Computed values

PBE predicts that Sn3GeSi2 (P3m1) has a lowest optical phonon frequency at Γ (imaginary shown as negative) of 43.48 1/cm.

PET-OMat-S (machine-learned potential) gives Si5GeP8 (Pm) a lowest optical phonon frequency at Γ (imaginary shown as negative) of -142.8 1/cm.

MACE-MPA-0 (machine-learned potential) gives Ta5SiC6 (P31m) a lowest optical phonon frequency at Γ (imaginary shown as negative) of 73.92 1/cm.

PBEsol gives zinc-blende SiC (biaxial ε∥ = -1%, (111) plane) a lowest optical phonon frequency at Γ (imaginary shown as negative) of 794.1 1/cm.

MACE-MPA-0 (machine-learned potential) gives CoNiAl2 (Fm-3m) a lowest optical phonon frequency at Γ (imaginary shown as negative) of 190.0 1/cm.

PBE predicts that NbAl5 (P6322) has a lowest optical phonon frequency at Γ (imaginary shown as negative) of 119.2 1/cm.

PET-OMat-S (machine-learned potential) predicts that InAl3N2P2 (Pm) has a lowest optical phonon frequency at Γ (imaginary shown as negative) of 86.27 1/cm.

PBEsol gives Cd2SSe (P3m1) a lowest optical phonon frequency at Γ (imaginary shown as negative) of 36.91 1/cm.

PBEsol gives Na2MgSe2 (Ibam) (-2.4% uniaxial strain along [001]) a lowest optical phonon frequency at Γ (imaginary shown as negative) of 60.33 1/cm, an average high-frequency dielectric constant of 4.444 and a static refractive index n(0) averaged over directions of 2.108.

PBEsol gives In4TeSeS2 (Pm) a lowest optical phonon frequency at Γ (imaginary shown as negative) of 34.38 1/cm.

PET-OMat-S (machine-learned potential) gives Sn2GeSeTe2 (P3m1) a lowest optical phonon frequency at Γ (imaginary shown as negative) of 43.16 1/cm.

PET-OMat-S (machine-learned potential) gives IrCoNiAl3 (P3m1) a lowest optical phonon frequency at Γ (imaginary shown as negative) of 146.6 1/cm.

SevenNet-0 (machine-learned potential) predicts that rutile SnO2 (P42/mnm) (+2% biaxial strain in the (110) plane) has a lowest optical phonon frequency at Γ (imaginary shown as negative) of 123.9 1/cm.

vdW-DF-C09 predicts that HfVN2 (Pmmn) has a lowest optical phonon frequency at Γ (imaginary shown as negative) of 143.6 1/cm.

PET-MAD-S 1.6 (machine-learned potential) predicts that a sheet of TlGaS2 (-1% biaxial strain in its plane) has a lowest optical phonon frequency at Γ (imaginary shown as negative) of 47.10 1/cm.

PET-OMAD-S (machine-learned potential) gives Cu3Zn2Al5 (Cm) a lowest optical phonon frequency at Γ (imaginary shown as negative) of 86.42 1/cm.

PBE gives hexagonal La2O3 (P-3m1) ([0001] axis strained uniaxially by -1%) a lowest optical phonon frequency at Γ (imaginary shown as negative) of 99.10 1/cm, an average high-frequency dielectric constant of 4.770, a static refractive index n(0) averaged over directions of 2.184 and a birefringence Δn (ne − no) of -0.021. Measurements on unstrained La2O3 (P-3m1) find an electronic permittivity of 4 (refractive index squared) and a refractive index of 2.03 (at 589 nm, only one index listed).

PBEsol gives tetragonal WSi2 (I4/mmm) (biaxial ε∥ = -2.4%, (001) plane) (remark: doubtful: differences from other cells or methods may come from unequal k-meshes, smearings or other settings) a lowest optical phonon frequency at Γ (imaginary shown as negative) of 290.3 1/cm.

PBEsol gives rock-salt InAs (biaxial ε∥ = +1.6%, (111) plane) a lowest optical phonon frequency at Γ (imaginary shown as negative) of 113.4 1/cm.

MACE-MPA-0 (machine-learned potential) predicts that HfFe5Sn2Ge2 (Cm) has a lowest optical phonon frequency at Γ (imaginary shown as negative) of 62.69 1/cm.

SevenNet-0 (machine-learned potential) predicts that Sr2RuNbO6 (P4/mmm) has a lowest optical phonon frequency at Γ (imaginary shown as negative) of 56.74 1/cm.

PET-OMat-S (machine-learned potential) predicts that FeCo2NiB2 (Cm) has a lowest optical phonon frequency at Γ (imaginary shown as negative) of 125.8 1/cm.

PET-OMAD-S (machine-learned potential) predicts that SnGe4SiN8 (C2/m) has a lowest optical phonon frequency at Γ (imaginary shown as negative) of 124.9 1/cm.

MACE-MPA-0 (machine-learned potential) gives Li3BIn (Pm-3m) a lowest optical phonon frequency at Γ (imaginary shown as negative) of -123.0 1/cm.

r²SCAN gives CoAl2O4 spinel a lowest optical phonon frequency at Γ (imaginary shown as negative) of 200.7 1/cm.

PBEsol gives Sc2InN3 (P-3m1) a lowest optical phonon frequency at Γ (imaginary shown as negative) of 119.5 1/cm.

PBE predicts that ScInN2 (P4/mmm) (at 3 GPa) has a lowest optical phonon frequency at Γ (imaginary shown as negative) of 148.9 1/cm.

PET-OMat-S (machine-learned potential) predicts that a nanosheet of NiBr2 has a lowest optical phonon frequency at Γ (imaginary shown as negative) of 95.00 1/cm.

LDA predicts that HfZr3S8 (C222) has a lowest optical phonon frequency at Γ (imaginary shown as negative) of 30.47 1/cm.

SevenNet-0 (machine-learned potential) predicts that K2SnCSiO7 (P21/m) has a lowest optical phonon frequency at Γ (imaginary shown as negative) of 43.65 1/cm.

PBEsol gives SiGe (Pmma) (biaxially strained by +3% in the (010) plane, cell otherwise fixed) a lowest optical phonon frequency at Γ (imaginary shown as negative) of 102.4 1/cm.

PBEsol gives anatase (TiO2) a lowest optical phonon frequency at Γ (imaginary shown as negative) of 134.3 1/cm.